Q: What does optB86b-vdW on r²SCAN geometries give for La diffusion by exchange with a vacancy in gold (Fm-3m) (occupying the Au lattice site, associated with a missing Au atom) (remark: the same calculation in r2SCAN missed its lab check on differences between solutes)?
A: The intrinsic diffusion activation energy (equilibrium vacancies) is 0.67 eV and the activation energy of diffusion at a fixed vacancy concentration is 0.06 eV.

Task: estimate the PBEsol ΔSCF on r²SCAN+rVV10 geometries result for a surface O atom (bonded to Si, and to W of the adsorbate; accepting 2 H bonds from N; 0.1 Å below the adsorbate-free surface's top heavy atom) beside intact adsorbed WF6 on β-Si3N4(0001) surface with 6.0 OH and 6.0 NH groups per nm² (adsorbed at an areal density of 0.67/nm²) (remark: its lab check passed, but had no case like this; the surface is metastable, as it has a lower form; a bond of the surface opens).
Answer: EB(O 1s) (adsorbate-free surface E_vac = 0, calibrated to one experimental line) 537.16 eV